Calculated properties

## bare (100) face of TiN vs. amorphous SiO₂ with 4.1 OH per nm², initial uptake of trimethylaluminium with no inhibitor, precursor pressure of 10 Pa
transition-state theory on optB88-vdW//r2SCAN+rVV10 (no better than guessing on published processes) results
remark: r2SCAN+rVV10 missed its lab check on sticking probabilities; first steps on ideal surfaces, not a film's selectivity; one patch of a glass that a learned potential made; the slab has a lower form; this approach missed its lab check on selectivity; uptake on TiN(100) may be too high
log₁₀ of the uptake-rate ratio of TiN(100) to SiO₂ at 150 °C: 0.0